Simulation summary

According to r²SCAN, ordered Hf1.5Zr0.5Cu (P4mm) has a shortest Hf–Cu bond length of 2.80 Å and a shortest Zr–Cu bond length of 2.89 Å.
At the r²SCAN level, OsMo2Ti8 (C2/m) shows a shortest Ti–Mo bond length of 2.48 Å and a shortest Ti–Os bond length of 2.56 Å.